First-principles data

When the aqueous oxidation of the Si-Si bond of SiF3-SiH3 (a cluster model of silicon) by H2SO5 (3 further explicit waters, etchant at 1 mol/L, its parts already together, multistep oxidation) is calculated with LC-ωPBE-D3(BJ)/SMD//B3LYP-D4 (remark: this method missed its lab check; in ωB97M-V/SMD it lies below a neighboring minimum, so is no barrier from that side), the Gibbs energy of activation for TS1 measured from the separated reactants (Si-O formation and H transfer, 25 °C) is 59.3 kJ/mol.
We ran LC-ωPBE-D3(BJ)/SMD//B3LYP-D4 on the O–O-preserving pathway for Ge–N cleavage by H2O2(aq) in a GeF3-NH2 cluster representing the oxidized surface of germanium nitride (associative pathway, 3 additional explicit waters, etchant concentration 1 mol/L) (remark: this method missed its lab check; no saddle was found, so a constrained structure stands in for it) and found that its Gibbs free energy of the first transition state (Ge-O bond formation) relative to the separated reactants at 25 °C is 34.1 kJ/mol.
We ran ωB97M-V/C-PCM//B3LYP-D4 on the aqueous oxidation of the Si-Si bond of Si(OH)-Si at a corner of a ten-atom cage cut from silicon and capped with H, as on a (111) face (a cluster model of silicon) by H2O2 with F⁻ (stepwise oxidation mechanism, with 3 additional explicit waters, etchant as a preformed complex at 1 M) (remark: this method missed its lab check; in ωB97M-V/SMD it lies below a neighboring minimum, so is no barrier from that side) and found that its Gibbs energy of activation for TS1 measured from the separated reactants (Si-O formation and H transfer, 25 °C) is 47.0 kJ/mol.
We ran ωB97M-V/SMD//B3LYP-D4 on neutral Si–N bond hydrolysis in SiF3–NHCH3 (SiCN cluster model) in water (microsolvated by 3 additional waters, in pure water, associative channel) (remark: this method missed its lab check; in ωB97M-V/SMD it lies below a neighboring minimum, so is no barrier from that side) and found that its Gibbs free energy of the first transition state (Si-O bond formation) relative to the separated reactants at 25 °C is 23.9 kJ/mol and its Gibbs energy ΔG of transition state 3 (involving 2 hydrogen transfers) at 25 °C referenced to the reactants at infinite separation is 15.5 kJ/mol.
When the aqueous cleavage of the Ge-O bond of GeH2(GeH3)-OH (a cluster model of germanium) by water (3 further explicit waters, in pure water, associative path) is calculated with ωB97M-V/SMD//B3LYP-D4 (remark: this method missed its lab check; in ωB97M-V/SMD it lies below a neighboring minimum, so is no barrier from that side), the ΔG_TS1 vs. isolated reactants (Ge–O bond making plus 2 H transfers, T = 25 °C) is 97.9 kJ/mol and the ΔG(TS2, Ge–O cleavage + 2 H transfers) vs. separated reactants at 25 °C is 98.9 kJ/mol.
When the wet-etch step in which aqueous F⁻ breaks the Si-O bond of the SiO2 cluster model SiF3-OSiH3 (no further explicit waters, etchant at 1 mol/L, associative path) is calculated with ωB97M-V/C-PCM//B3LYP-D4 (remark: this method missed its lab check; the vibrations don't confirm a saddle; with so few waters the separated reactants lie too high, so the etchant seems too reactive), the Gibbs free energy of the first transition state (Si-F bond formation) relative to the separated reactants at 25 °C is 19.8 kJ/mol.
When H2O2 oxidation of the Si-Si bond in SiF3-SiF3, a cluster model of silicon, in water (multistep oxidation in 1 M etchant with 3 extra explicit solvent waters) is calculated with ωB97M-V/SMD//B3LYP-D4 (remark: this method missed its lab check; in ωB97M-V/SMD it lies below a neighboring minimum, so is no barrier from that side), the Gibbs free energy of the first transition state (Si-O bond formation) relative to the separated reactants at 25 °C is 1.8 kJ/mol, the Gibbs energy of the second transition state relative to the separated reactants (25 °C) is 1.5 kJ/mol and the Gibbs energy of the fourth transition state relative to the separated reactants, Si-O forms and H transfer, 25 °C is -12.9 kJ/mol.
We ran ωB97M-V/SMD//B3LYP-D4 on neutral Ge–O bond hydrolysis in Ge(OH)3–OGe(OH)3 (GeO2 cluster model) in water (1 extra explicit H2O, pure water, associative mechanism) (remark: this method missed its lab check; in ωB97M-V/SMD it lies below a neighboring minimum, so is no barrier from that side) and found that its Gibbs free energy of the first transition state (Ge-O bond formation) relative to the separated reactants at 25 °C is 28.9 kJ/mol.
When the aqueous-phase H2O2 oxidation of the Si(SiH3)(OH)2-SiH3 cluster model of Si at its Si-Si bond (multistep oxidation in 1 M etchant with 2 extra explicit solvent waters) is calculated with PBE0-D3(BJ)/SMD//B3LYP-D4 (remark: this method missed its lab check; in ωB97M-V/SMD it lies below a neighboring minimum, so is no barrier from that side), the ΔG_TS1 vs. isolated reactants (Si–O bond making plus 2 H transfers, T = 25 °C) is 73.1 kJ/mol and the Gibbs free energy of the second transition state (H transfer) relative to the separated reactants at 25 °C is 71.4 kJ/mol.
When the cleavage of the Si–Ge bond by aqueous HF2⁻ in the SiHF2-GeH3 cluster model of SiGe (associative pathway, 3 additional explicit waters, etchant concentration 1 mol/L) is calculated with LC-ωPBE-D3(BJ)/SMD//B3LYP-D4 (remark: this method missed its lab check), the Gibbs free energy of the first transition state (Si-F bond formation) relative to the separated reactants at 25 °C is 24.0 kJ/mol.
We ran LC-ωPBE-D3(BJ)/SMD//B3LYP-D4 on the aqueous cleavage of the In-O bond of In(OH)2(H2O)-OIn(OH)2(H2O) (a cluster model of In2O3) by NH3 (3 further explicit waters, etchant at 1 mol/L, a path on which the metal first binds the new group) (remark: this method missed its lab check; includes the metal's uptake of water; the metal may hold too few waters; forms with a further bridge, which can be much lower, were left out) and found that its Gibbs free energy of the first transition state (In-N bond formation) relative to the separated reactants at 25 °C is -13.8 kJ/mol.
When the H3O⁺-promoted hydrolysis of the Si–N bond of the Si3N4 model cluster Si(OH)3-NHSiH3 in water (no further explicit waters, etchant at 1 mol/L, associative path) is calculated with LC-ωPBE-D3(BJ)/SMD//B3LYP-D4 (remark: this method missed its lab check; no saddle was found, so a constrained structure stands in for it; with so few waters the separated reactants lie too high, so the etchant seems too reactive), the Gibbs free energy of the first transition state (Si-O bond formation) relative to the separated reactants at 25 °C is -26.5 kJ/mol.